Computed values

HSE06 hybrid DFT gives hafnium digermanide (Cmcm, orthorhombic) a density of states within about 0.2 eV of the Fermi energy of 0.256 states/eV per atom.